- the reaction H2O* → OH* + H* on Ru(0001) precovered with 0.6 cymene per nm², 1.59 nm² cell, cymene: p-cymene: optB88-vdW//rev-vdW-DF2 (remark: the same calculation in rev-vdW-DF2 missed its lab check on clean surfaces' barriers; the clean surface's cell may differ in width) energy of the transition state less that on the clean surface, both relative to the gas -0.13 eV
- reaction CH2C(CH2)NC* → CH2CCH2* + CN* on Ni-terminated δ-Ni2Si(100) (axes b < a < c) precovered with 8.6 SiCl per nm², 1.05 nm² surface supercell: RPBE//rev-vdW-DF2 (remark: the layer has a lower arrangement that the search missed; the layer rearranges into a higher form than its reference, and a lower one may exist; it binds differently on the clean surface) energy of the transition state less that on the clean surface, both relative to the gas 3.86 eV
- the reaction SiH4* → SiH3* + H* on Si-terminated tetragonal MoSi2(112) precovered with 1.8 C6H6 per nm², 1.65 nm² cell: rev-vdW-DF2 (remark: this method missed its lab check on clean surfaces' barriers; the clean surface's cell may differ in width; it binds differently on the clean surface) energy of the transition state less that on the clean surface, both relative to the gas -0.08 eV
- dissociation of adsorbed HCOOH into adsorbed CHOH and O on (CH3)3CN-precovered Mo(110) (1.7 (CH3)3CN per nm²), 1.75 nm² surface supercell: optB88-vdW//rev-vdW-DF2 (remark: the same calculation in rev-vdW-DF2 missed its lab check on clean surfaces' barriers; the clean surface's cell may differ in width) energy of the transition state less that on the clean surface, both relative to the gas -0.03 eV
- the reaction IrCl(CO)3* → Ir(CO)3* + Cl* on Si-terminated IrSi(011) (axes b < a < c) precovered with 7.6 Cl per nm², 1.57 nm² cell: rev-vdW-DF2 (remark: this method missed its lab check on clean surfaces' barriers; the barrier may be far too high, as the path may not begin at the reactant's lowest pose; the layer rearranges into a higher form than its reference, and a lower one may exist; it binds differently on the clean surface) energy of the transition state less that on the clean surface, both relative to the gas 2.80 eV
- the reaction SiHCl3* → SiCl3* + H* on Co/Si-terminated CoSi(100) precovered with 1.9 (EtCp) per nm², 1.56 nm² cell: RPBE//rev-vdW-DF2 (remark: it binds differently on the clean surface; the clean surface's cell may differ in width; the clean surface's value is doubtful) energy of the transition state less that on the clean surface, both relative to the gas 1.14 eV
- reaction Ni(CH2CHCH2)(Cp)* → Ni(Cp)* + CH2CHCH2* on Al/Ni-terminated NiAl(110) precovered with 12.8 Al per nm², 0.94 nm² surface supercell: rev-vdW-DF2 (remark: this method missed its lab check on clean surfaces' barriers; the barrier may be far too high, as the path may not begin at the reactant's lowest pose; the surface itself rearranges; it binds differently on the clean surface; the clean surface's value is doubtful) energy of the transition state less that on the clean surface, both relative to the gas -1.01 eV
- SiH2Cl2* dissociation to SiH2Cl* and Cl* on C6H6-precovered (1.7 nm⁻²), Si-terminated C54-TiSi2(111), 1.82 nm² surface supercell: optB88-vdW//rev-vdW-DF2 (remark: the same calculation in rev-vdW-DF2 missed its lab check on clean surfaces' barriers; the saddle has no imaginary mode on a rigid slab; the clean surface's value is doubtful; the clean surface's cell may differ in width) energy of the transition state less that on the clean surface, both relative to the gas -0.34 eV
- reaction Rh(CH2CHCHCH2)(Cp)* → Rh(Cp)* + CH2CHCHCH2* on Rh(111) precovered with 1.9 (Cp) per nm², 1.57 nm² surface supercell: rev-vdW-DF2 (remark: this method missed its lab check on clean surfaces' barriers; the barrier may be too high, as the path starts above the reactants' lowest state; DFT didn't follow the whole path; the clean surface's value is doubtful; it binds differently on the clean surface) energy of the transition state less that on the clean surface, both relative to the gas 1.79 eV
- reaction C2* → 2 C* on Ru/Si-terminated CsCl-type RuSi(110) precovered with 12.3 Si per nm², 0.97 nm² surface supercell: r²SCAN+rVV10//rev-vdW-DF2 (remark: the same calculation in rev-vdW-DF2 missed its lab check on clean surfaces' barriers; the saddle has no imaginary mode on a rigid slab; the clean surface's value is doubtful) energy of the transition state less that on the clean surface, both relative to the gas -0.37 eV
- AlH(CH3)2* → AlH(CH3)* + CH3* over Al3Sc(111) terminated by Al and Sc, CH3 precoverage 8.6 nm⁻², 1.16 nm² surface supercell: optB88-vdW//rev-vdW-DF2 (remark: the same calculation in rev-vdW-DF2 missed its lab check on clean surfaces' barriers; it binds differently on the clean surface) energy of the transition state less that on the clean surface, both relative to the gas 2.10 eV
- Si2Cl6(ads) → SiCl2SiCl3(ads) + Cl(ads) over Cp-precovered (1.9 per nm²) Ni/Si-terminated NiSi(111), 1.54 nm² surface supercell: optB88-vdW//rev-vdW-DF2 (remark: the same calculation in rev-vdW-DF2 missed its lab check on clean surfaces' barriers; the clean surface's cell may differ in width) energy of the transition state less that on the clean surface, both relative to the gas -0.18 eV
- the reaction Co(CH2CHCH2)(CO)3* → Co(CH2CHCH2)(CO)2* + CO* on Si-terminated CoSi2(111) precovered with 8.1 H per nm², 1.49 nm² cell: rev-vdW-DF2 (remark: this method missed its lab check on clean surfaces' barriers; the layer has a lower arrangement that the search missed; it binds differently on the clean surface) energy of the transition state less that on the clean surface, both relative to the gas -0.78 eV
- Ta(CH3)3Cl2(a) → Ta(CH3)2Cl2(a) + CH3(a) on Si-terminated TaSi2(10-12) with 3.9 adsorbed N(CH3)2 per nm², 1.53 nm² surface supercell: rev-vdW-DF2 (remark: this method missed its lab check on clean surfaces' barriers; the layer rearranges into a higher form than its reference, and a lower one may exist; getting through the layer probably has a higher barrier; it binds differently on the clean surface) energy of the transition state less that on the clean surface, both relative to the gas 2.67 eV
- reaction Ir(MeCp)(cod)* + O* → Ir(cyclo[CCH2CH2CHCHCH2CH2CH])(MeCp)* + OH* on Ir(111) precovered with 7.4 O per nm², 1.61 nm² cell, cod: 1,5-cyclooctadiene: RPBE//rev-vdW-DF2 (remark: it binds differently on the clean surface; the clean surface's cell may differ in width) energy of the transition state less that on the clean surface, both relative to the gas 0.28 eV
- F transfer to the surface (NbF5* → NbF4* + F*) on the Si-terminated NbSi2(10-12) slab with a preadsorbed H layer of 9.8 atoms nm⁻², 1.53 nm² surface supercell: rev-vdW-DF2 (remark: this method missed its lab check on clean surfaces' barriers; the layer rearranges into a higher form than its reference, and a lower one may exist; it binds differently on the clean surface) energy of the transition state less that on the clean surface, both relative to the gas 0.59 eV